Computed values

r²SCAN predicts that monoclinic MgPtMoO₆ (P2₁/m, #11) has an enthalpy of formation of -1.80 eV/atom.
G0W0 with spin-orbit coupling predicts that monoclinic SbS₂ (C2/m, #12) has a computed electronic band gap of 1.70 eV.